Computed values

| Formula | System | Method | Remark | Result |
|---|---|---|---|---|
| the reaction Ru(EtCp)(dmpd)* → Ru(cyclo[C(CHCH3)CHCHCHCH])(dmpd)* + H* on Ru(0001) precovered with 10.1 H per nm² | 1.59 nm² cell, dmpd: 2,4-dimethylpentadienyl | harmonic transition-state theory on r2SCAN+rVV10//rev-vdW-DF2 | the same calculation in rev-vdW-DF2 missed its lab check on clean surfaces' barriers; the search may have missed a lower arrangement of the layer; any barrier to entering the layer is left out; may be too fast, as any rise to the separated fragments isn't counted | log10 of the probability of reaction per impinging gas molecule at 300 °C, provided the layer does not block it 0.0 |
| bond scission in Al(CH₃)₃* to give Al(CH₃)₂* and CH₃* on the Al₃Sc(111) slab terminated by Al and Sc and precovered with scandium at 10.3 atoms/nm² | surface cell area 1.16 nm² | harmonic transition-state theory on r2SCAN+rVV10//rev-vdW-DF2 | the same calculation in rev-vdW-DF2 missed its lab check on clean surfaces' barriers; the barrier may be too high, as the path starts above the reactants' lowest state; may be too fast, as any rise to the separated fragments isn't counted | log10 of the reaction probability per incident gas molecule at 300 °C 0.0 |